Computed values

Q: What does r²SCAN with HSE06 band edges give for Pd on Al's site in YAl3N4 [Cm] (an ordered alloy, on the 2a site with 4 N neighbours at a mean 1.95 Å, in the growth that favours it most, with chemical potentials relative to the elements of -0.22 eV for Pd and -2.23 eV for Al) (remark: the host itself is unstable; the chemical potentials are unsure; not checked against measurements)?
A: The defect formation enthalpy with the Fermi energy at midgap is 3.91 eV.

Task: estimate the DD-PBE0 on HSE06 geometries result for a complex of a copper interstitial and aluminum on the hafnium site (Cu_i–Al_Hf) in monoclinic hafnium dioxide [P2_1/c] (charge +3, spin 1/2, about C1 symmetry, nucleus: Hf with 7 O at 2.02 to 2.21 Å, 2.18 Å from the atom with the most spin).
Answer: spin-up minus spin-down electron count in the atom's Voronoi cell -0.011 electrons

Task: estimate the binary-encounter-Bethe (BEB) theory on G0W0 levels//ωB97X-D3(BJ) result for gaseous C2F6 (name: hexafluoroethane) (remark: not checked against measurements).
Answer: total electron ionization cross section at 200 eV 8.98 Å², total electron ionization cross section at 500 eV 6.09 Å² and total electron ionization cross section at 1000 eV 3.92 Å²

Q: What does r²SCAN give for Ca on Y's site next to F on O's site in cubic Y2O3 [Ia-3] (charge 0, on the Y site with 6 O at 2.28 Å, atom: Ca with 5 O at 2.29 to 2.36 Å and 1 F at 2.43 Å, part of the defect)?
A: The net Bader charge on Ca in the ground state is 1.57 e.

Task: estimate the DD-PBE0 on HSE06 geometries result for platinum on the silicon site (Pt_Si) in 4H-silicon carbide (4H polytype, charge +1, spin 1/2, on the hexagonal site of Si, about Cs symmetry, nucleus: Pt with 4 C at 2.01 to 2.07 Å, part of the defect and with the most spin) (remark: transition-metal guests' couplings missed their lab check; the orbital term is left out, and may be large).
Answer: ¹⁹⁵Pt dipolar hyperfine constant A_dip (A∥ = A_iso + 2A_dip) 328 MHz

Task: estimate the LAK with a full core hole on r²SCAN geometries result for an O atom (of a hydroxyl; neighbours Ga at 1.94 Å (which has 4 O), Zn at 2.08 Å (4 O), Zn at 2.11 Å (4 O); H at 0.986 Å; 0.99 Å from the defect) at interstitial H (charge +1; as a hydroxyl; nearest metals Zn at 2.5 Å, Ga at 2.5 Å, Zn at 2.5 Å, Ga at 2.7 Å and Zn at 3.0 Å) in amorphous InGaZnO4 with a low mass density of 5.53 g cm⁻³ (broadening width 1 eV, energies corrected to reproduce the experimental peak in ZnO) (remark: such values missed their lab check; a learned potential made the glass).
Answer: O K-edge absorption onset at a cross section of 0.25 Mb 534.45 eV, normalized first moment of the O K-edge XAS spectrum over 528–548 eV 539.30 eV and energy of the absorption maximum in the single-peaked O K-edge spectrum 537.2 eV

Q: What does HSE06 ΔSCF on r²SCAN+rVV10 geometries give for an N atom (bonded to 2 C and Si, and to In of the surface) of intact adsorbed SiMe3(NMe2) on pristine bixbyite-type In2O3(111) (adsorption density 0.56 nm⁻²) (remark: not checked against measurements)?
A: The ΔBE(N 1s) vs. N bonded to 2 C and 1 Si in Me3SiNMe2(g) is 0.96 eV.

Task: estimate the r²SCAN result for a complex of a hydrogen interstitial and germanium on the silicon site (H_i–Ge_Si) in beta-silicon nitride (net magnetization 1 μB (q = -2), 0 μB (q = -3), metastable geometry for q = -3) (remark: it has rearranged away from the named sites; one charge is never the lowest (negative U); the pair isn't bound at some charges; one charge would lose its carrier to a band; this method missed its lab check).
Answer: (3-/2-) triple acceptor level above the valence band 5.12 eV and (3-/2-) triple acceptor level below the conduction band -0.13 eV